Computed values

| Crystal | Space group | Case | Theory | Remark | Result |
|---|---|---|---|---|---|
| Pd₃Ni₃In₂Sb₂ | Pmm2 | - | PBE | - | density of states within about 0.2 eV of the Fermi level 0.511 states/eV per atom |
| Bi₂AlN₃ | P3̄m1 | under 3 GPa | LDA | - | density of states within about 0.2 eV of the Fermi level 0.170 states/eV per atom |
| CeTi | R3̄m | - | TPSS | - | density of states within about 0.2 eV of the Fermi level 2.564 states/eV per atom; mean Fermi velocity 2.335 10⁵ m/s |
| HfMoCo4 | F-43m | - | AM05 | - | density of states within about 0.2 eV of the Fermi level 1.588 states/eV per atom |
| Cs₅Ag₃ | P3m1 | - | PBEsol | - | density of states within about 0.2 eV of the Fermi level 0.696 states/eV per atom |
| CoNiCu | Cm | uniaxial [010] strain of -3%, laterally clamped | PBEsol | - | density of states within about 0.2 eV of the Fermi level 1.067 states/eV per atom; spin polarisation near the Fermi level -68.52 %; largest spin moment on one atom 1.603 μB; uniaxial stress, positive in tension -11.86 GPa |
| TiSi | Cmmm | -0.8% biaxial strain in the (010) plane | PBEsol | - | density of states within about 0.2 eV of the Fermi level 0.552 states/eV per atom; energy relative to the unstrained cell 1.441 meV/atom; mean in-plane stress, positive in tension -1.723 GPa |
| CoCuGe₂ | Pmn2₁ | (100) plane strained biaxially by -0.5% | PW91 | - | density of states within about 0.2 eV of the Fermi level 0.387 states/eV per atom |
| HfNbS₄ | - | 2D sheet, isotropic in-plane strain of -1% | PBEsol | - | density of states within about 0.2 eV of the Fermi level 0.364 states/eV per atom |
| InB₃N₃Sb | Pmm2 | under 6 GPa | PBE+D3(BJ) | doubtful | density of states within about 0.2 eV of the Fermi level 0.240 states/eV per atom |
| TiPtSi₂ | Pmn2₁ | - | PBE | - | density of states within about 0.2 eV of the Fermi level 0.427 states/eV per atom |
| CsNbSe₃ | Pm3̄m | - | vdW-DF-cx | - | density of states within about 0.2 eV of the Fermi level 0.473 states/eV per atom; shear modulus (Hill average) 37.77 GPa; Young's modulus (Hill average) 95.53 GPa; elastic constant C11 136.2 GPa; elastic constant C12 33.37 GPa; elastic constant C44 30.68 GPa |